Simulation summary

compound & space group & theory & remark & energy of mixing from Cs2FeH4 and Rb2FeH4 in the I4/mmm structure [meV/atom] \\
\hline
FeRbCsH4 & I-4m2 & PBEsol+SOC & doubtful: it includes the strain energy of another functional's geometry & 4.954 \\